* CsLiSn2 [Fd-3m], (110) surface: DFT (r2SCAN) (remark: perhaps lowered by a distortion) surface energy 0.30 J/m²
* intermetallic NaSn [R-3m]: DFT (r2SCAN) net moment 0.00 μB per atom
* germanium(IV) selenide (GeSe2) [P-3m1]: r²SCAN+rVV10 energy of formation -0.17 eV per atom [observed: GeSe2 (phase not stated): formation enthalpy = -90 kJ/mol (298 K)]
* RbTiCdAs2 (rubidium titanium cadmium arsenide) [Pbcm]: DFT (r2SCAN) (remark: the magnetic order is undecided) net moment 0.20 μB per atom
* AlMg2BO4F2 [Pnma]: DFT (r2SCAN) energy of formation -3.24 eV per atom
* intermetallic Mn2CoZn [P4/nmm]: DFT (r2SCAN) volume 13.1 Å³ per atom
* YScVO4 [Pnma]: r²SCAN+U energy of formation -3.38 eV per atom
* Ga2GeO5 [P-1], no spin: DFT (r2SCAN) volume 10.7 Å³ per atom
* Ta7Si (tantalum silicide) [P2/m]: DFT (r2SCAN) energy of formation -0.21 eV per atom
* TlAgSn2Te2 (thallium silver tin telluride) [P3m1]: r²SCAN+rVV10 energy of formation -0.10 eV per atom
* Pt8CrO32S7 [P-4], start: HSE06: GW (G0W0 from HSE06) calculated band gap 2.50 eV
* Ca9Nb7O24 (calcium niobium oxide) [P-1]: DFT (r2SCAN) volume 12.4 Å³ per atom